Rb3RhO4 (space group I4/mmm, tetragonal)
functional: PBEsol+DMFT
maximum instantaneous local moment of a d shell: 1.442 μ_B